{"compound": "In4Sn2Bi", "space_group": "R-3m", "method": "r²SCAN", "electronic density of states N(EF) with SO coupling [per eV per atom]": 0.46}
{"compound": "VMoPt4", "space_group": "No. 123", "method": "r²SCAN", "electronic density of states N(EF) with SO coupling [per eV per atom]": 0.66}
{"compound": "Li5Au2Tl", "space_group": "No. 139", "method": "r²SCAN", "electronic density of states N(EF) with SO coupling [per eV per atom]": 0.32}
{"compound": "RhCuSn4", "space_group": "I4/mcm", "method": "r²SCAN", "electronic density of states N(EF) with SO coupling [per eV per atom]": 0.26}
{"compound": "FeAuSn2", "space_group": "No. 164", "method": "r²SCAN", "electronic density of states N(EF) with SO coupling [per eV per atom]": 0.41}
{"compound": "Hf5TiIn6", "space_group": "No. 71", "method": "r²SCAN", "electronic density of states N(EF) with SO coupling [per eV per atom]": 0.59}
{"compound": "HfTaMo6", "space_group": "Amm2", "method": "r²SCAN", "electronic density of states N(EF) with SO coupling [per eV per atom]": 0.53}
{"compound": "La6Au5Sn", "space_group": "Cmmm", "method": "r²SCAN", "electronic density of states N(EF) with SO coupling [per eV per atom]": 0.68}
{"compound": "NaAmBO3", "space_group": "No. 12", "method": "r²SCAN", "electronic density of states N(EF) with SO coupling [per eV per atom]": 0.23}
{"compound": "PtCuAgIn", "space_group": "No. 216", "method": "r²SCAN", "electronic density of states N(EF) with SO coupling [per eV per atom]": 0.32}
{"compound": "Ca2CuAu3Zn4", "space_group": "P-4m2", "method": "r²SCAN", "electronic density of states N(EF) with SO coupling [per eV per atom]": 0.38}
{"compound": "Hf3IrCu2", "space_group": "No. 164", "method": "r²SCAN", "electronic density of states N(EF) with SO coupling [per eV per atom]": 0.73, "cohesive energy including spin-orbit coupling [eV per atom]": 5.86}
{"compound": "MgNbIr2", "space_group": "I4/mmm", "method": "r²SCAN", "electronic density of states N(EF) with SO coupling [per eV per atom]": 0.27, "cohesive energy including spin-orbit coupling [eV per atom]": 5.79}
{"compound": "K4Au7Ge2", "space_group": "No. 166", "method": "r²SCAN", "electronic density of states N(EF) with SO coupling [per eV per atom]": 0.23}
{"compound": "Y2CrPt3Si4", "space_group": "No. 115", "method": "r²SCAN", "electronic density of states N(EF) with SO coupling [per eV per atom]": 0.30, "cohesive energy including spin-orbit coupling [eV per atom]": 5.61}
{"compound": "Au3Sn2Si", "space_group": "No. 15", "method": "r²SCAN", "electronic density of states N(EF) with SO coupling [per eV per atom]": 0.36}
{"compound": "CrPtZn2", "space_group": "Fm-3m", "method": "r²SCAN", "electronic density of states N(EF) with SO coupling [per eV per atom]": 0.22, "cohesive energy including spin-orbit coupling [eV per atom]": 3.27}
{"compound": "CrSnS2", "space_group": "No. 166", "method": "r²SCAN", "electronic density of states N(EF) with SO coupling [per eV per atom]": 0.19}
{"compound": "ErSb", "space_group": "No. 221", "method": "r²SCAN+rVV10", "electronic density of states N(EF) with SO coupling [per eV per atom]": 0.39}
{"compound": "Ag2Au8Sb", "space_group": "No. 123", "method": "r²SCAN", "electronic density of states N(EF) with SO coupling [per eV per atom]": 0.35}
{"compound": "ordered La3GeTe1.5Se0.5", "space_group": "No. 12", "method": "r²SCAN+rVV10", "electronic density of states N(EF) with SO coupling [per eV per atom]": 0.37}
{"compound": "Ni2Sb3Te", "space_group": "No. 6", "method": "r²SCAN", "electronic density of states N(EF) with SO coupling [per eV per atom]": 0.43}
{"compound": "SrPtSnGe2", "space_group": "I4mm", "method": "r²SCAN", "electronic density of states N(EF) with SO coupling [per eV per atom]": 0.33}
{"compound": "MgPd2Sb", "space_group": "P4/mmm", "method": "r²SCAN", "electronic density of states N(EF) with SO coupling [per eV per atom]": 0.33}
{"compound": "La2TiPd4Sb3", "space_group": "No. 115", "method": "r²SCAN", "electronic density of states N(EF) with SO coupling [per eV per atom]": 0.42}
{"compound": "NpPt", "space_group": "Cmcm", "method": "r²SCAN", "electronic density of states N(EF) with SO coupling [per eV per atom]": 0.87}
{"compound": "LaIrSn5", "space_group": "P4/mmm", "method": "r²SCAN", "electronic density of states N(EF) with SO coupling [per eV per atom]": 0.49}
{"compound": "NbRhIr2", "space_group": "No. 123", "method": "r²SCAN", "electronic density of states N(EF) with SO coupling [per eV per atom]": 0.37, "cohesive energy including spin-orbit coupling [eV per atom]": 6.74}
{"compound": "Mn2Pd3Au2", "space_group": "No. 12", "method": "r²SCAN", "electronic density of states N(EF) with SO coupling [per eV per atom]": 0.39}
{"compound": "NiAu2", "space_group": "No. 139", "method": "r²SCAN", "electronic density of states N(EF) with SO coupling [per eV per atom]": 0.55}
{"compound": "Ni2Pt", "space_group": "No. 42", "method": "r²SCAN", "electronic density of states N(EF) with SO coupling [per eV per atom]": 1.11, "cohesive energy including spin-orbit coupling [eV per atom]": 4.83}
{"compound": "Y2NiIr3Si4", "space_group": "P-4m2", "method": "r²SCAN", "electronic density of states N(EF) with SO coupling [per eV per atom]": 0.49, "cohesive energy including spin-orbit coupling [eV per atom]": 6.08}